Simulation summary

At the DFT (PBEsol) level, a neutral chlorine vacancy (VCl) in RbCl2F in P4/mmm (32-atom cell) (remark: doubtful: two programs disagree under PBEsol) shows a largest spin moment on one atom of 0.504 μB. At the DFT (LDA) level, MnRh2S4 in I4_1/amd shows a largest spin moment on one atom of 3.931 μB. At the DFT (PBEsol) level, Sr2CeIrO6 in P21/c (remark: doubtful: differences from other cells or methods may come from unequal k-meshes, smearings or other settings) shows a largest spin moment on one atom of 0.322 μB. According to r2SCAN+rVV10, a two-dimensional crystal of CrAlSe3 in Cmc2_1 (2 layers) has a largest spin moment on one atom of 3.052 μB. According to DFT (PBEsol), an iridium atom occupying a niobium lattice site (IrNb) in monoclinic AlNbO4 (16.7% Ir) (remark: doubtful: differences from other cells or methods may come from unequal k-meshes, smearings or other settings) has a largest spin moment on one atom of 0.767 μB. According to HISS, CsMnBr3 in P6_3/mmc (remark: not the ground state) has a largest spin moment on one atom of 4.693 μB. When it is measured, the ordered moment is 3.5 μB (CsNiCl3 type, for Mn, 4.5 K). According to PBEsol+U, SrLaFeSnO6 in Pc (remark: not the ground state) has a largest spin moment on one atom of 4.162 μB. At the DFT (LDA) level, CuMnBiSe3 in P2_1/m (remark: not the ground state) shows a largest spin moment on one atom of 4.073 μB. According to hybrid DFT (HSE06), Rh substituting for Be in BeO in P42/mnm (1 in 16) (remark: doubtful: two programs disagree under PBEsol) has a largest spin moment on one atom of 2.220 μB. According to hybrid DFT (HSE06), P substituting for S (next to 2 Ac, 3 Na and 1 Y) in Na2AcYS4 in P2/m (1 in 16) (remark: doubtful: differences from other cells or methods may come from unequal k-meshes, smearings or other settings) has a largest spin moment on one atom of 0.325 μB. According to DFT (PBEsol), Ba2IrCuO6 in I4/m (remark: not the ground state) has a largest spin moment on one atom of 1.025 μB. At the DFT (PBEsol) level, an oxygen atom occupying a fluorine lattice site (OF) in SrPdF6 in R-3 (1 in 24) (remark: doubtful) shows a largest spin moment on one atom of 0.681 μB. According to vdW-DF-C09, the (100) surface of YRuO3 in Pnma (5.8 Å film) has a largest spin moment on one atom of 0.018 μB. At the DFT (LDA) level, NaLiMnBr2Cl2 in Pm shows a largest spin moment on one atom of 4.292 μB. At the HISS level, the (001) surface of Gd2SCl4 in C2/c (6.8 Å film) shows a largest spin moment on one atom of 7.004 μB. At the hybrid DFT (HSE06) level, a film, in (11-20) orientation, of KRhF6 (about 8 Å thick) shows a largest spin moment on one atom of 1.196 μB.